Calculated properties

With PET-OMat-S (machine-learned potential), we obtain for Ge7C [#156] a mean atomic volume of 20.9 Å^3/atom.